When the Mg_Zr defect in monoclinic zirconium dioxide (C1-symmetric defect with net charge 0) is calculated with RPBE at r²SCAN's lattice, the ⟨d(Mg–O)⟩ over 4 O neighbors of the defect Mg is 2.077 angstrom and the O–O bond length at the defect is 1.498 angstrom.